Computed values

When the reaction O-H* + Ge(OMe)4 → O-Ge(OMe)3* + MeOH (first ligand exchange) on α-cristobalite SiO<sub>2</sub>(101) at a hydroxyl coverage of 4.9 nm⁻² (one OH per silanol Si) (calculated in a cell of 1.63 square nanometers) is calculated with HSE06-D3(BJ)//r2SCAN+rVV10 (remark: r2SCAN+rVV10 missed its lab check on barriers), the forward barrier from the adsorbed state is 0.93 eV, the relative energy of the TS (separated reactants = 0) is -0.27 eV and the reverse activation barrier E<sub>a</sub>,r with respect to the adsorbed products is 1.14 eV.